[optB88-vdW] monoclinic TaSn₃SSe₇ (Pm), isolated sheet, 1 layer: energy of formation = -0.37 eV/atom
[DFT-PBEsol] monoclinic Ag₄CdGe₂S₇ (Cc), Br on the S site (site 6 of 7), 1 in 14: substitution energy = 0.37 eV
[DFT-HSE06] FrInO2 (I-42d), (110) surface, 11.2 Å film: electron affinity = 2.46 eV
[TM] tetragonal TaRuRhGa (I4̄m2): density of states within about 0.2 eV of the Fermi level = 0.287 states/eV per atom, mean Fermi velocity = 6.130 10⁵ m/s
[DFT-PBEsol] rhombohedral SrBiO₃ (R3) (remark: doubtful): hole mass (harmonic mean over directions) = 6.243 m_e
[DFT-HSE06] trigonal Sn₂GeSi (P3̄m1), (101̄0) facet, 7.3 Å film, hydrogen-capped: ionization energy = 4.31 eV
[mBEEF] rhombohedral Y₃In₄ (R3̄), Cd on the In site (8-fold site), 1 in 16 (remark: doubtful: it includes the strain energy of another functional's geometry): substitution energy = 0.37 eV
[DFT-HSE06] tetragonal Nb₃Si₂ (P4/mbm), Sn on the Nb site (4-fold site), 1 in 18: substitution energy = 2.32 eV
[DFT-PBEsol] monoclinic InAu₂Sb (Pm), Cd on the In site, 1 in 8: substitution energy = 0.22 eV
[DFT (LDA)] TiRh₂, (010)-oriented film, about 12 Å thick, with Ta for the outermost Ti: density of states within about 0.2 eV of the Fermi level = 0.575 states/eV per atom
[OFR2] triclinic Mg₄ZnIn₅ (P1̄), (0 0 1) facet, 13.5 Å film: calculated band gap = 0.00 eV
[DFT-r2SCAN] monoclinic In₂Ga₃AlAs₆ (P2): lattice constant a = 5.808 Å, lattice constant b = 5.833 Å, lattice constant c = 9.183 Å